Calculated properties

At the RPA@PBEsol on r2SCAN+rVV10 geometries level, a bilayer of H-MoSTe (S-Mo-Te from the bottom) on WSe2 midway between AbA BaB and AbA CbC stacking (sites lettered from the bottom, anions in capitals, strained to a common lattice) (remark: not checked against measurements; sensitive to the layer spacing, which this method didn't relax) shows a stacking energy relative to AbA BaB of 16.57 meV per unit cell.
According to rev-vdW-DF2 in Quantum ESPRESSO on VASP's geometries, an antiparallel bilayer of MoSe2 midway between AbA BaB and AbA CbC stacking (stacking listed bottom to top, anions in uppercase) (remark: not checked against measurements; sensitive to the choice of valence shells) has a stacking energy relative to AbA BaB of 21.64 meV per unit cell.
At the r2SCAN+rVV10 level, a bilayer of WSSe (Se-W-S from the bottom) on MoSe2 in AbA AcA stacking (sites lettered from the bottom, anions in capitals, strained to a common lattice) (remark: not checked against measurements) shows a stacking energy relative to AbA BaB of 70.28 meV per unit cell, an interlayer spacing d (between the facing atomic planes) of 3.849 Å and an electrostatic potential step Δφ across the slab (vacuum above minus below) of -685.7 mV.
According to r2SCAN+rVV10, an antiparallel bilayer of MoS2 midway between AbA BaB and AbA CbC stacking (stacking listed bottom to top, anions in uppercase) (remark: not checked against measurements) has a stacking energy relative to AbA BaB of 19.59 meV per unit cell and an interlayer spacing d (between the facing atomic planes) of 3.242 Å.
According to LDA, a bilayer of MoSSe (S-Mo-Se from the bottom) on MoSSe (Se-Mo-S from the bottom) in AbA AcA stacking (sites lettered from the bottom, anions in capitals) (remark: not checked against measurements) has a stacking energy relative to AbA BaB of 69.81 meV per unit cell and an interlayer spacing d (between the facing atomic planes) of 3.581 Å.
At the LDA level, a bilayer of WSSe (S-W-Se from the bottom) in AbA CbC stacking (sites lettered from the bottom, anions in capitals) (remark: not checked against measurements) shows a stacking energy relative to AbA BaB of 32.86 meV per unit cell, an interlayer spacing d (between the facing atomic planes) of 3.150 Å, an electrostatic potential step Δφ across the slab (vacuum above minus below) of 1287.0 mV, an interlayer shear frequency ωS in the rigid-layer model of 10.4 cm⁻¹ and a layer-breathing mode (LBM) frequency for rigid layers of 23.0 cm⁻¹.
According to LDA, a bilayer of WSSe (S-W-Se from the bottom) on WSe2 in AbA AcA stacking (stacking sequence read from the bottom up, capital letters denote anions, lattice-matched by strain) (remark: not checked against measurements) has a stacking energy relative to AbA BaB of 70.73 meV per unit cell, an interlayer spacing d (between the facing atomic planes) of 3.680 Å and an electrostatic potential step Δφ across the slab (vacuum above minus below) of 637.3 mV.
According to HSE06-D3(BJ) on r2SCAN+rVV10 geometries, a bilayer of WSSe (Se-W-S from the bottom) on MoSSe (Se-Mo-S from the bottom) in AbA AcA stacking (stacking sequence read from the bottom up, capital letters denote anions, lattice-matched by strain) (remark: not checked against measurements; sensitive to the layer spacing, which this method didn't relax) has a stacking energy relative to AbA BaB of 126.84 meV per unit cell.